When Pt2CrAl [P4/mmm, tetragonal] is calculated with r²SCAN, the nearest neighbours (Pt–Al) is 2.71 Å and the nearest neighbours (Pt–Cr) is 2.71 Å.